First-principles data

Crystal	Space group	System	Functional	Remark	Result	expt.
tetragonal ordered AlP0.5As0.5	P-4m2	(1 0 0) slab, 13.9 Å thick film	LDA	-	theoretical smallest direct gap 1.220 eV	-
InN	-	film with its surfaces parallel to the (110) planes, ≈11 Å thick, In → Sc substitution at the outermost In sites	PBE	-	theoretical smallest direct gap 0.705 eV	-
Be3ZnO4	Amm2	(110) surface, 3.9 Å film	PBEsol	-	CBM depth below vacuum 3.10 eV	-
rock-salt PbSe	-	I substituting for Se (I(Se)), I doping level: 12.5%	LDA	-	theoretical ε(lowest unoccupied) − ε(highest occupied) 0.000 eV	-
monoclinic ScGa2Al3N6	C2/m	-	PBEsol	-	crystal density 5.276 g/cm^3; average nearest-neighbor distance ⟨d_NN⟩ 2.036 Å; lattice parameter a 5.109 Å; cell parameter along the b axis 8.865 Å; unit-cell edge length c 5.140 Å; β (conventional cell) 109.1 degrees	-
orthorhombic ordered Ba0.5Sr0.5ZrO3	Pmn2_1	-	PBE	-	mixing enthalpy with respect to Pnma SrZrO3 and Pnma BaZrO3 10.11 meV atom⁻¹	-
orthorhombic YIn3N4	Cmmm	-	PW91	-	average volume per atom 13.7 Å³ per atom	-
trigonal MnNbP2	P-3m1	(10-10) slab, 5.7 Å thick film	MACE-MPA-0 (machine-learned potential)	-	surface energy γ 1.37 J m-2	-
trigonal In3As2Sb	P3m1	(11-20) slab, 6.6 Å thick film	PBEsol	-	average nearest-neighbor distance ⟨d_NN⟩ 2.665 Å; z_max − z_min of the slab's atomic positions 5.236 Å; closest atom–atom distance 2.617 Å	-
tetragonal ScCdGaC2	P-4m2	-	PBE	-	maximum zone-centre vibrational frequency of the computational cell 556.6 1/cm	-
GeSiO4	C2221	(110) surface, 5.0 Å film	PBEsol	-	theoretical smallest direct gap 4.378 eV	-
tetragonal RbCuTe	P4/nmm	(1 0 0) slab, 7.1 Å thick film	PBE	-	theoretical smallest direct gap 0.895 eV	-
tetragonal ScSbO4	I-4	Lu substituting for Sc (Lu(Sc)), 1-in-8 replacement	PBE	doubtful: it includes the strain energy of another functional's geometry	ΔE_sub 0.03 eV	-
hexagonal close-packed Tc	-	(10-10) slab, 11.8 Å thick film	r²SCAN+rVV10	doubtful: it includes the strain energy of another functional's geometry	surface energy γ 3.03 J m-2	-
2H-TaS2	-	two-dimensional (2D) nanosheet, 3L	PBE+D3(BJ)	-	D(E) averaged from about 0.2 eV below to about 0.2 eV above E_F 0.744 states/eV per atom	-
orthorhombic TaNb2CN2	Imm2	(0 1 0) slab, 8.8 Å thick film	r2SCAN	-	surface energy γ 1.50 J m-2	-
rhombohedral GeSb2SeTe3	R3m	As substituting for Se (As(Se)), 1 in every 4, with -1.5% equibiaxial strain parallel to (0001) in the ordered crystal's frame	rVV10	-	ΔE_sub 0.43 eV	-
CaPbMo2O8	I-4	-	AM05	-	theoretical largest energy gap near the Fermi level 2.680 eV; theoretical ε(lowest unoccupied) − ε(highest occupied) 2.680 eV	-
PbFCl-type SrFBr	-	(1 0 0) slab, 8.4 Å thick film	revPBE	doubtful: it includes the strain energy of another functional's geometry	surface energy γ 0.25 J m-2	-
Al5GaN6	-	(10-10) film, about 9 Å thick ({11-20} on the underlying hexagonal axes), with Sc for the outermost Al	PBEsol	-	theoretical energy band gap 2.12 eV	-
face-centered cubic Pd	-	-	PBE	-	theoretical energy band gap 0.00 eV	band gap 0 eV (a metal, no gap)
cubic ReSTe	F-43m	-	PBEsol	-	formation enthalpy -0.43 eV atom⁻¹	-
orthorhombic VNbSe4	Cmmm	(1 0 0) slab, 13.0 Å thick film	LDA	-	theoretical energy band gap 0.00 eV	-
orthorhombic TiNbO4	Pnc2	(0 1 0) slab, 4.7 Å thick film	PBE	-	net magnetic moment μ 0.00 μB per atom	-
tetragonal CaMnSi	P4/nmm	(1 0 0) slab, 9.7 Å thick film	r²SCAN+rVV10	-	D(E) averaged from about 0.2 eV below to about 0.2 eV above E_F 0.618 states/eV per atom; electron spin polarization in an energy window around E_F 1.21 %; largest atomic spin magnetic moment 3.027 μ_B	-
orthorhombic PtNiGeSi	Pmc2_1	-	PBEsol	doubtful: it includes the strain energy of another functional's geometry	formation enthalpy -0.48 eV atom⁻¹	-
monoclinic ordered W0.5Mo0.5N	Cm	neutral W antisite on the Mo site (W(Mo)) (site 2 of 2), 24-site supercell	PBEsol	-	D(E) averaged from about 0.4 eV below to about 0.4 eV above E_F 0.520 states/eV per atom	-
rhombohedral BiSbTe3	R-3m	-	LDA (VWN)	doubtful: the gap is so narrow that the bands may be crossed or inverted	theoretical energy band gap 0.03 eV	-
tetragonal TiRhCoAl	P4mm	(1 1 0) slab, 6.4 Å thick film	PBEsol	-	vacuum work function 4.74 eV	-
triclinic ordered ZnSi0.75Ge0.25N2	P1	-	PET-MAD-S 1.6 (machine-learned potential)	-	formation enthalpy -0.75 eV atom⁻¹	-
trigonal ordered CdSe0.5Te0.5	P3m1	(11-20) slab, 6.6 Å thick film	LDA	-	CBM depth below vacuum 4.11 eV	-
W3GeSi5	Cm	-	PBEsol	-	average volume per atom 13.6 Å³ per atom	-